Computed values

r²SCAN gives the (110) surface of Co2AgAl3 (space group P4/mmm) (10.0 Å film) (remark: doubtful: it includes the strain energy of another functional's geometry) a surface energy σ of 1.8 J m⁻². N12-SX gives a (100)-oriented film of BaCuSF (around 8 Å in thickness) a CBM depth below vacuum of 1.3 eV. HSE gives Y2PtIn (space group P4/mmm) a N(E) within ~0.2 eV of EF of 0.437 states/eV per atom and a ⟨vF⟩ of 6.479 10⁵ m/s. GGA-PBEsol predicts that a (100)-oriented surface of TaW2Mo8 (space group C2/m) (slab thickness = 11.2 Å) has a N(E) within ~0.2 eV of EF of 0.772 states/eV per atom. PET-OMAD-S (machine-learned potential) predicts that Ga4Al2As3P3 (space group C2) has a Voigt–Reuss–Hill shear modulus of 40.07 GPa, a Hill-averaged Young's modulus of 101.5 GPa, an ω_max(Γ) of the simulation cell of 420.8 cm-1, an enthalpy of mixing ΔH_mix from the I-4m2 end members Ga2AlP3 and Ga2AlAs3 of 2.460 meV per atom, a Poisson's ratio (Voigt–Reuss–Hill average) of 0.267 and a hardness (Vickers, empirical estimate) of 6.051 GPa. WC predicts that a zinc dopant on a lithium site (Zn_Li) in LiSbF6 (space group R-3) (site fraction 1/4) (remark: doubtful) has a total magnetization of the cell of 0.002 Bohr magnetons and a maximum local spin moment of 0.000 Bohr magnetons. HSE predicts that a neutral oxygen vacancy (V_O) (site 4 of 4) in LiYW2O8 (space group P2/c) (48 atoms per supercell) has a computed largest spacing between adjacent energy levels near the Fermi level of 3.175 eV and a computed ε(lowest unoccupied) − ε(highest occupied) of 1.953 eV. rev-vdW-DF2 gives Nb substituting for Ta in HfZrTa2Ge2 (space group I4mm) (1 in 10) (remark: doubtful: it includes the strain energy of another functional's geometry) a substitution energy of -0.2 eV. GGA-PBEsol predicts that a (101)-oriented surface of CuAlSe2 (space group P42/m) (slab thickness = 8.3 Å) has a surface energy σ of 0.4 J m⁻². HSE gives a neutral tungsten vacancy (V_W) (next to 4 Mo and 4 W) in W5Mo2 (space group R-3m) (tungsten-rich, 28 atoms/cell) (remark: doubtful: it includes the strain energy of another functional's geometry) a ΔEf of 4.0 eV. r²SCAN gives a (010)-oriented surface of In3Ga2AsSb4 (space group Cm) (slab thickness = 6.7 Å) a CBM depth below vacuum of 4.4 eV. r²SCAN gives a (010)-oriented surface of Al2PN (space group Cm) (slab thickness = 5.2 Å) a surface energy σ of 1.3 J m⁻². optPBE-vdW predicts that a neutral tungsten-on-bromine antisite defect (site 1 of 2) in Br$_5$ClCs$_2$W (space group I4mm) (periodic cell with 36 atoms) has a N(E) within ~0.4 eV of EF of 0.725 states/eV per atom. r²SCAN gives W5Al2C3 (space group R-3m) (remark: doubtful: the cell's symmetry or starting geometry may have kept it from a lower structure) a N(E) within ~0.4 eV of EF of 0.626 states/eV per atom. HSE predicts that a (11-20)-oriented surface of V4SnC2Se (space group P-6m2) (slab thickness = 4.6 Å) has a N(E) within ~0.2 eV of EF of 0.328 states/eV per atom. HISS predicts that a (10-10)-oriented surface of Ta2Co3Si (space group P63/mmc) (slab thickness = 4.2 Å) (remark: doubtful: it includes the strain energy of another functional's geometry) has a surface energy σ of 3.3 J m⁻².